* 1H-WSe2 monolayer, free-standing, with one top-side Se point vacancy and one Fe atom: HSE06+rVV10 on r2SCAN+rVV10 geometries (remark: the same calculation in r2SCAN+rVV10 missed its lab check) maximum binding energy over all sites, relative to the free atom (positive = bound) 3.28 eV, energy at the penetration transition state, referenced to the free atom 0.14 eV, relative energy of the deepest site (zero: adatom on pristine sheet) -2.93 eV, energy relative to an adatom on the pristine sheet at the transition state for passing through 0.49 eV
* one Ag atom on free-standing single-layer h-BN with one missing B atom, under 2% biaxial tensile strain: rev-vdW-DF2 on r2SCAN+rVV10 geometries (remark: the same calculation in r2SCAN+rVV10 missed its lab check) maximum binding energy over all sites, relative to the free atom (positive = bound) 3.77 eV, energy at the penetration transition state, referenced to the free atom -2.71 eV, relative energy of the deepest site (zero: adatom on pristine sheet) -3.58 eV, energy relative to an adatom on the pristine sheet at the transition state for passing through -2.53 eV
* one In atom on a free-standing octahedral (1T) HfS2 monolayer missing one S atom from its upper face: r2SCAN+rVV10 (remark: this method missed its lab check) maximum binding energy over all sites, relative to the free atom (positive = bound) 2.44 eV, energy at the penetration transition state, referenced to the free atom 1.44 eV, lowest-energy-site energy with respect to bulk indium 0.21 eV, saddle-point energy for In permeation through the sheet, relative to bulk In 4.09 eV, relative energy of the deepest site (zero: adatom on pristine sheet) -0.20 eV, energy relative to an adatom on the pristine sheet at the transition state for passing through 3.68 eV
* Cu in Fm-3m, Ti-N pair (Ti on Cu's site and interstitial N), 108-site supercell: RPBE on rescaled r2SCAN geometries (remark: not checked against measurements) binding energy of the lowest-energy configuration found (positive = attractive) 1.453 eV
* one Bi atom on defect-free freestanding single-layer 1H-WSe2: r2SCAN+rVV10 (remark: this method missed its lab check) maximum binding energy over all sites, relative to the free atom (positive = bound) 0.29 eV, energy at the penetration transition state, referenced to the free atom 6.44 eV, lowest-energy-site energy with respect to bulk bismuth 2.26 eV, saddle-point energy for Bi permeation through the sheet, relative to bulk Bi 8.99 eV
* aluminium in Fm-3m, no. 225, Mn_Al-N_i pair, 108-site supercell, pair separation 4.33 Å, 1 common host neighbor, N coordinated by 4 Al: r²SCAN (remark: not checked against measurements; may not be converged with the k-mesh) E_b (positive if bound) 0.057 eV
* one Se atom on free-standing pristine hexagonal bilayer SiO2: RPBE-D3(0) on r2SCAN+rVV10 geometries (remark: barely checked against measurements) E_ads at the preferred site (vs. isolated atom, > 0 if bound) 0.17 eV
* one Sb atom on free-standing pristine monolayer 1H-MoSe2: HSE06+rVV10 on r2SCAN+rVV10 geometries (remark: the same calculation in r2SCAN+rVV10 missed its lab check) maximum binding energy over all sites, relative to the free atom (positive = bound) 0.34 eV, energy at the penetration transition state, referenced to the free atom 3.75 eV
* one W atom on free-standing graphene with a six-atom hole (one ring) whose 6 rim atoms each carry one F: r2SCAN+rVV10 (remark: this method missed its lab check; a lower state that displaces an atom of the sheet isn't counted) maximum binding energy over all sites, relative to the free atom (positive = bound) 1.86 eV, lowest-energy-site energy with respect to bulk tungsten 6.50 eV, relative energy of the deepest site (zero: adatom on pristine sheet) -1.26 eV
* lone palladium atom on a free-standing one-layer 1H-MoSe2 membrane with a small pore of two neighbouring missing Se columns: r2SCAN+rVV10 (remark: this method missed its lab check) maximum binding energy over all sites, relative to the free atom (positive = bound) 4.14 eV, energy at the penetration transition state, referenced to the free atom -3.89 eV, lowest-energy-site energy with respect to bulk palladium 0.29 eV, saddle-point energy for Pd permeation through the sheet, relative to bulk Pd 0.55 eV, relative energy of the deepest site (zero: adatom on pristine sheet) -1.66 eV, energy relative to an adatom on the pristine sheet at the transition state for passing through -1.40 eV
* single Na atom on a freestanding h-BN sheet, one layer thick, with one N atom removed: HSE06+rVV10 on r2SCAN+rVV10 geometries (remark: the same calculation in r2SCAN+rVV10 missed its lab check) maximum binding energy over all sites, relative to the free atom (positive = bound) 0.97 eV, energy at the penetration transition state, referenced to the free atom 3.78 eV, relative energy of the deepest site (zero: adatom on pristine sheet) -0.84 eV, energy relative to an adatom on the pristine sheet at the transition state for passing through 3.91 eV
* one aluminum atom on free-standing graphene with a six-atom hole (one ring) whose 6 rim atoms each carry one fluorine atom: rev-vdW-DF2 on r2SCAN+rVV10 geometries (remark: the same calculation in r2SCAN+rVV10 missed its lab check; a lower state that displaces an atom of the sheet isn't counted) maximum binding energy over all sites, relative to the free atom (positive = bound) 1.07 eV, relative energy of the deepest site (zero: adatom on pristine sheet) 0.08 eV
* one Rh atom on free-standing monolayer 1T-PtS2 with two S vacancies, one in each face and as close as they can be: RPBE on r2SCAN+rVV10 geometries (remark: the same calculation in r2SCAN+rVV10 missed its lab check; the empty opening is metastable) maximum binding energy over all sites, relative to the free atom (positive = bound) 3.77 eV, energy at the penetration transition state, referenced to the free atom -1.98 eV, relative energy of the deepest site (zero: adatom on pristine sheet) -1.29 eV, energy relative to an adatom on the pristine sheet at the transition state for passing through 0.50 eV
* one Li atom on free-standing monolayer 1H-WSe2 with one W vacancy: RPBE on r2SCAN+rVV10 geometries (remark: the same calculation in r2SCAN+rVV10 missed its lab check) maximum binding energy over all sites, relative to the free atom (positive = bound) 3.56 eV, energy at the penetration transition state, referenced to the free atom -2.57 eV, relative energy of the deepest site (zero: adatom on pristine sheet) -2.88 eV, energy relative to an adatom on the pristine sheet at the transition state for passing through -1.89 eV
* single Bi atom on free-standing ML 1T-PtS2 with a top-bottom S vacancy pair at the shortest possible separation: rev-vdW-DF2 on r2SCAN+rVV10 geometries (remark: the same calculation in r2SCAN+rVV10 missed its lab check; may not be converged; the empty opening is metastable) maximum binding energy over all sites, relative to the free atom (positive = bound) 3.54 eV, energy at the penetration transition state, referenced to the free atom -1.33 eV, relative energy of the deepest site (zero: adatom on pristine sheet) -2.57 eV, energy relative to an adatom on the pristine sheet at the transition state for passing through -0.36 eV
* lone Au atom on a substrate-free h-BN monolayer having a divacancy: rev-vdW-DF2 on r2SCAN+rVV10 geometries (remark: the same calculation in r2SCAN+rVV10 missed its lab check) maximum binding energy over all sites, relative to the free atom (positive = bound) 5.56 eV, energy at the penetration transition state, referenced to the free atom -5.40 eV, relative energy of the deepest site (zero: adatom on pristine sheet) -5.19 eV, energy relative to an adatom on the pristine sheet at the transition state for passing through -5.03 eV
* one N atom on free-standing pristine monolayer 1H-WS2: HSE06-D3(BJ) on r2SCAN+rVV10 geometries (remark: barely checked against measurements; a lower state that displaces an atom of the sheet isn't counted) E_ads at the preferred site (vs. isolated atom, > 0 if bound) 0.91 eV, energy relative to ½ N2 (at its deepest site) 3.96 eV
* lone Zr atom on a free-standing graphene membrane with a divacancy, 4 of its perimeter carbon atoms being replaced by N: rev-vdW-DF2 on r2SCAN+rVV10 geometries (remark: the same calculation in r2SCAN+rVV10 missed its lab check) maximum binding energy over all sites, relative to the free atom (positive = bound) 8.94 eV, energy at the penetration transition state, referenced to the free atom -7.56 eV, relative energy of the deepest site (zero: adatom on pristine sheet) -6.79 eV, energy relative to an adatom on the pristine sheet at the transition state for passing through -5.41 eV
* lone cesium atom on a free-standing one-layer 1H-WS2 membrane with a small pore of two neighbouring missing S columns: RPBE on r2SCAN+rVV10 geometries (remark: the same calculation in r2SCAN+rVV10 missed its lab check) maximum binding energy over all sites, relative to the free atom (positive = bound) 2.46 eV, energy at the penetration transition state, referenced to the free atom 5.47 eV, relative energy of the deepest site (zero: adatom on pristine sheet) -1.57 eV, energy relative to an adatom on the pristine sheet at the transition state for passing through 6.36 eV
* lone platinum atom on a free-standing one-layer 1H-MoSe2 membrane with a small pore of two neighbouring missing Se columns: HSE06+rVV10 on r2SCAN+rVV10 geometries (remark: the same calculation in r2SCAN+rVV10 missed its lab check) maximum binding energy over all sites, relative to the free atom (positive = bound) 5.45 eV, energy at the penetration transition state, referenced to the free atom -5.18 eV, relative energy of the deepest site (zero: adatom on pristine sheet) -2.62 eV, energy relative to an adatom on the pristine sheet at the transition state for passing through -2.35 eV
* single Ru atom on freestanding 1H-MoTe2 monolayer with an Te divacancy formed by removing the top and bottom Te atoms of one column: r2SCAN+rVV10 (remark: this method missed its lab check) maximum binding energy over all sites, relative to the free atom (positive = bound) 5.41 eV, energy at the penetration transition state, referenced to the free atom -4.97 eV, lowest-energy-site energy with respect to bulk ruthenium 1.26 eV, saddle-point energy for Ru permeation through the sheet, relative to bulk Ru 1.70 eV, relative energy of the deepest site (zero: adatom on pristine sheet) -2.71 eV, energy relative to an adatom on the pristine sheet at the transition state for passing through -2.27 eV
* single Cr atom on freestanding 1H-WSe2 monolayer with an Se divacancy formed by removing the top and bottom Se atoms of one column: HSE06+rVV10 on r2SCAN+rVV10 geometries (remark: the same calculation in r2SCAN+rVV10 missed its lab check) maximum binding energy over all sites, relative to the free atom (positive = bound) 2.38 eV, relative energy of the deepest site (zero: adatom on pristine sheet) -1.63 eV
* one W atom on free-standing pristine monolayer h-BN, at 4% biaxial tension: RPBE on r2SCAN+rVV10 geometries (remark: the same calculation in r2SCAN+rVV10 missed its lab check) maximum binding energy over all sites, relative to the free atom (positive = bound) -0.06 eV, energy at the penetration transition state, referenced to the free atom 3.28 eV
* one Re atom on free-standing pristine monolayer 1T-HfSe2: HSE06+rVV10 on r2SCAN+rVV10 geometries (remark: the same calculation in r2SCAN+rVV10 missed its lab check; may not be converged; a second code binds it more weakly) maximum binding energy over all sites, relative to the free atom (positive = bound) 3.38 eV, energy at the penetration transition state, referenced to the free atom -1.99 eV